Calculations on SrCaMg4O6 (C2/m) with rigid-ion Morse (force field) yield a ΘD (elastic) of 549.2 K.
With HISS, we obtain for neutral V_Br (site 2 of 2) in monoclinic TiBr2 (C2/m) (36-atom cell) (remark: doubtful: the cells may be in different spin or electronic states, so their differences needn't come from the stated change) a theoretical widest DOS gap near the Fermi level EF of 1.952 eV.
Calculations on monoclinic Fe3Ir8 (C2/m) with GGA-PBEsol yield a net magnetization of 0.63 Bohr magnetons per atom.
With HSE12s, we obtain for a (110)-oriented surface of tetragonal TaMoN (P4/nmm) (8.7 Å film) (remark: doubtful: it includes the strain energy of another functional's geometry) a surface energy γ of 2.72 J/m^2.
With r²SCAN, we obtain for a (001)-oriented surface of orthorhombic ScTiIr (Pnma) (7.7 Å film) a near-Fermi-level density of states (DOS, window half-width ≈ 0.2 eV) of 1.035 states/eV per atom.
With r²SCAN, we obtain for B_N (site 3 of 3) in orthorhombic Sc4HfN5 (Immm) (10% B) a near-Fermi-level density of states (DOS, window half-width ≈ 0.4 eV) of 0.193 states/eV per atom.
With HSE, we obtain for tetragonal AgCuAl2Te4 (I-42m) a volume of 29.1 A^3/atom.
With SevenNet-0 (machine-learned potential), we obtain for a neutral Hf vacancy (next to 3 C and 3 N) in CrHfCN (P3m1) (48-atom cell, from the pure elements) a formation enthalpy of 4.50 eV.
Calculations on Sb substituting for As (site 2 of 2) in La8As5P (I-4) (20% Sb) with r²SCAN yield a lattice parameter a of 9.255 Å, a lattice parameter c of 9.334 Å, a mean dopant–neighbour distance over the 8 closest atoms of 3.315 Å and an atomic volume change ΔΩ/Ω0 of 2.946 %.
With GGA-PBEsol, we obtain for Cr2Pd5Pt (I4/mmm) (remark: not the ground state) a ΘD (elastic) of 377.3 K and a highest phonon frequency at q = 0 for the cell used in the calculation of 263.0 cm-1.
With rVV10, we obtain for a (001)-oriented surface of monoclinic CsO3 (P2_1/c) (7.7 Å film) (remark: doubtful: the cells may differ in a second way, such as a distortion that only some of them made, so their differences needn't come from the stated change) an electron affinity (EA) of 3.47 eV.
Calculations on monoclinic Mg2Sn3GeO6 (Cm) with SevenNet-l3i5 (machine-learned potential) yield an enthalpy of formation of -1.59 eV atom⁻¹.
With HSE, we obtain for tetragonal MnFe2PdNi2 (P4mm) a theoretical energy band gap of 0.00 eV.
Calculations on Si_C (site 1 of 2) in orthorhombic NaLaC2O6 (Pmc2_1) (1 in 8) with DD-r2SCANH yield a theoretical widest DOS gap near the Fermi level EF of 8.546 eV and a theoretical energy separation between the highest filled and lowest empty states of 8.546 eV.
Calculations on As_Se (site 2 of 4) in orthorhombic NbW3Se8 (Pmm2) (1 in 16) with r2SCAN+D3(BJ) yield an energy of substitution of 1.55 eV.
With GGA-PBEsol, we obtain for a (110)-oriented surface of tetragonal Ni8Cu (I4/mmm) (20.8 Å film) a net magnetization of 0.54 Bohr magnetons per atom.
Calculations on a (001)-oriented surface of inverse trirutile Cr2TeO6 (4.6 Å film) with HSE yield an average nearest-neighbor distance ⟨dNN⟩ of 1.888 Å, a separation of the film's two opposite outermost atomic planes of 2.842 Å and a minimum interatomic distance of 1.849 Å.
With HSE, we obtain for a neutral Y-on-Pd antisite (next to 8 Pd and 4 Y) in Y2Pd5Ag (I4/mmm) (32-atom cell) a near-Fermi-level density of states (DOS, window half-width ≈ 0.4 eV) of 0.236 states/eV per atom.
With DFT-LDA, we obtain for the (110) surface of CeO (Fm-3m) (12.2 Å film) a near-Fermi-level density of states (DOS, window half-width ≈ 0.2 eV) of 2.713 states/eV per atom.
Calculations on hexagonal K2NaP (P6_3mc) with r²SCAN yield a volume of 31.5 A^3/atom.
With HSE, we obtain for cubic NaSr2O6At (Fm-3m) (remark: doubtful) a hole conductivity effective mass (directional harmonic mean) of 1.446 mₑ.
With r²SCAN, we obtain for a (0001)-oriented surface of hexagonal Pt3In (P6_3/mmc) (6.9 Å film) an average nearest-neighbor distance ⟨dNN⟩ of 2.804 Å, a separation of the film's two opposite outermost atomic planes of 4.851 Å and a minimum interatomic distance of 2.793 Å.
With MS0, we obtain for Ga_Si in β-KSiH3 (1 in 8) a net magnetic moment of the simulation cell (spin only) of 1 μB and a largest atomic spin magnetic moment of 0.267 μB.
With GGA-PBEsol, we obtain for a (010)-oriented surface of orthorhombic CuTiGe (Pnma) (7.6 Å film) an electron work function of 4.41 eV.
Calculations on neutral V_Au in orthorhombic BaGdAuSe3 (Cmcm) (36-atom cell) with HSE (remark: doubtful: the k-mesh, or the interpolation on it, may be too coarse) yield a theoretical widest DOS gap near the Fermi level EF of 1.815 eV.
Calculations on tetragonal Cs2KInBr4 (I4/mmm) with GGA-PBEsol yield a theoretical energy band gap of 2.71 eV.
Calculations on N_O in cubic Y6In2CO (Fm-3m) (1 in 4) with HSE yield an energy of substitution of 2.16 eV.
Calculations on a (10-11) film of YSi2 (about 8 Å thick) with HSE (remark: doubtful) yield a near-Fermi-level density of states (DOS, window half-width ≈ 0.2 eV) of 0.267 states/eV per atom.
With r2SCAN+SOC, we obtain for Sn substituting for Ga (next to 8 Ga and 4 La) in LaScGa6 (P4/mmm) (1 in 24) an energy of substitution of 0.09 eV.
Calculations on a (100)-oriented surface of orthorhombic HfNiGe2 (Pmn2_1) (3.9 Å film) with r²SCAN yield a surface energy γ of 1.20 J/m^2.
Calculations on Zn_In in rhombohedral Ag5In (R3m) (1 in 4) with r²SCAN (remark: doubtful) yield a near-Fermi-level density of states (DOS, window half-width ≈ 0.4 eV) of 0.264 states/eV per atom.
With HSE, we obtain for a (110) surface slab of Pb3S2I2 (about 12 Å thick (on the ordered crystal's own axes), with Sr for the outermost Pb) a theoretical minimum vertical band gap of 2.443 eV.